DFT results

amorphous In-Ga-Zn-O (In:Ga:Zn = 4:1:1), O atom (of those within 4 Å) whose 1s level changes most at an O vacancy (charge +2) by HSE06 on r2SCAN geometries (remark: such values missed their lab check; a learned potential made the glass; some sites include a lasting rearrangement of the glass) -> size of the quadrupole coupling C_Q of ¹⁷O (mean over the 3 sites where it's bonded to 3 In) 6.03 MHz
wz-Zn0.67Mg0.33O with Y and compensating vacancies on 8.33% and 4.17% of the cation lattice sites, respectively, zero stress, one Zn26Mg16Y4O48 special quasirandom structure (SQS) by GGA-PBEsol (remark: not checked against measurements) -> stiffened longitudinal acoustic velocity along c 6.24 km/s
the reaction NH2* → NH* + H* on Rh(211) by harmonic transition-state theory on optB88-vdW//rev-vdW-DF2 (remark: the same calculation in rev-vdW-DF2 missed its lab check on barriers) -> log10(kf/s⁻¹) at 200 °C 1.1, log10(kf/s⁻¹) at 300 °C 3.2, log10(kf/s⁻¹) at 400 °C 4.7, log10 of the backward rate constant in site⁻¹ s⁻¹ at 300 °C and unit coverages 4.4
amorphous In-Ga-Zn-O (In:Ga:Zn = 3:2:1), O atom (bonded to 2 In and 2 Ga; 3.50 Å from the defect) at an O vacancy holding two H (charge +2; as one H on metal and a hydroxyl; the missing O was bonded to 2 In, 1 Ga and 1 Zn; nearest metals Ga at 1.9 Å, Zn at 2.4 Å, In at 2.7 Å, In at 3.0 Å and In at 3.7 Å) by HSE06 on r2SCAN geometries (remark: such values missed their lab check; a learned potential made the glass; the sign means little, as η is near 1) -> ¹⁷O quadrupole coupling C_Q (eQV_zz/h) -3.28 MHz
Si2ON2 (Cmc21), vanadium (V, which isn't a vacancy) on Si's site by r2SCAN with HSE06 band edges (remark: this method missed its lab check on levels) -> zero-phonon line (ZPL) for hole capture at q = -1 3.64 eV, lattice reorganization energy λ (h⁺ capture, initial q = -1) 0.86 eV, mean phonon energy of the q → q + 1 hole-capture transition with q = -1 105 meV, lower bound on the electron–phonon coupling strength (Huang–Rhys S) for hole capture at defect charge -1 8.2, classical nonradiative hole-trapping barrier (defect charge -1 before capture) 2.23 eV, FWHM at 300 K of the luminescence from hole capture by a centre of charge -1 0.72 eV
Mo(CO)3* fragmentation step giving Mo(CO)2* + CO* on an Mo(321) slab by harmonic transition-state theory on r2SCAN+rVV10//rev-vdW-DF2 (remark: the same calculation in rev-vdW-DF2 missed its lab check on barriers) -> log10(kf/s⁻¹) at 200 °C 8.3, log10(kf/s⁻¹) at 300 °C 9.2, log10(kf/s⁻¹) at 400 °C 9.8, log10 of the backward rate constant in site⁻¹ s⁻¹ at 300 °C and unit coverages 7.3
Ca-Pt-In compound CaPtIn2 (Cmcm), after r2SCAN structural relaxation, unit cell with a < c < b by r2SCAN + spin-orbit coupling + Boltzmann transport with a constant mean free path (remark: the same calculation in r2SCAN missed its lab check) -> apparent carrier density 1/(e·abs(⟨RH⟩)) at 295 K 22.1 ×10²² cm⁻³, Hall mobility μH at 295 K per nanometer of mean free path 0.168 cm²/(V s)
bare Si(100), with buckled dimers (p(2×2)), Cl atom (in ClSi; bonded to Si) of reacted SiCl2 (split into ClSi (on Si) and Cl (on Si)), coverage 0.85 per nm² by PBEsol ΔSCF on r2SCAN+rVV10 geometries (remark: its lab check passed, but had no case like this; other products may be lower) -> Cl 2p3/2 core ionization energy (relative to the vacuum level of the surface with no adsorbate, calibrated using one experimental peak) 204.26 eV